First-principles data

decomposition of CH<sub>3</sub>CH<sub>2</sub>OH* into CH<sub>2</sub>CH<sub>2</sub>OH* and H* over Ru(0001) with MeCp preadsorbed at 1.9 × 10¹⁴ cm⁻², surface cell area 1.59 nm²
functional: optB88-vdW//rev-vdW-DF2
remark: the same calculation in rev-vdW-DF2 missed its lab check on clean surfaces' barriers; any barrier to entering the layer is left out
E<sub>a</sub>,app (from the gas-phase reactant): 0.21 eV

reaction Rh(EtCp)(cod)* → Rh(cyclo[C(CHCH3)CHCHCHCH])(cod)* + H* on Rh(211) precovered with 7.9 NH per nm², 1.78 nm² cell, cod: 1,5-cyclooctadiene
functional: rev-vdW-DF2
remark: this method missed its lab check on clean surfaces' barriers; any barrier to entering the layer is left out
E<sub>a</sub>,app (from the gas-phase reactant): -0.21 eV

reaction Mo(PhEt)2* → Mo(PhEt)* + PhEt* on Mo(110) precovered with 9.1 NH per nm², 1.75 nm² cell, PhEt: ethylbenzene
functional: r2SCAN+rVV10//rev-vdW-DF2
remark: the same calculation in rev-vdW-DF2 missed its lab check on clean surfaces' barriers; the layer has a lower arrangement that the search missed; the path may rise further; only an estimate, as no saddle converged
E<sub>a</sub>,app (from the gas-phase reactant): 0.50 eV

the reaction Ir(cod)(Cp)* → Ir(cyclo[CCH2CH2CHCHCH2CH2CH])(Cp)* + H* on Ir(111) precovered with 7.4 O per nm², 1.61 nm² cell, cod: 1,5-cyclooctadiene
functional: r2SCAN+rVV10//rev-vdW-DF2
remark: the same calculation in rev-vdW-DF2 missed its lab check on clean surfaces' barriers; the barrier may be too high, as the path starts above the reactants' lowest state; any barrier to entering the layer is left out
E<sub>a</sub>,app (from the gas-phase reactant): -0.47 eV